Crystal & System & Theory & Remark & Initial-state O 1s core-level binding energy shift relative to the O average in the defect-free film [eV] & ΔE_B(O 1s, initial state) with respect to the same site in the defect-free cell [eV] \\
\hline
amorphous InGaZnO4 (cooled at 270 K/ps) & O atom (of a hydroxyl; neighbours Ga at 1.92 Å (which has 4 O), Ga at 2.12 Å (5 O), Zn at 2.28 Å (5 O); H at 1.014 Å; 1.01 Å from the defect) at interstitial H (charge -1; as a hydroxyl; nearest metals Ga at 2.5 Å, Ga at 2.6 Å, Zn at 2.6 Å, In at 2.7 Å and Ga at 2.8 Å) & r2SCAN meta-GGA & not checked against measurements; a learned potential made the glass; it may ionize in a larger cell; metals trap two of the electrons, and in HSE06 such forms are almost never as stable as charge +1; includes a lasting rearrangement of the glass; without the cell's charged background, about 0.2 eV higher per unit of positive charge; with the core hole its sign may differ & 1.55 & 1.33 \\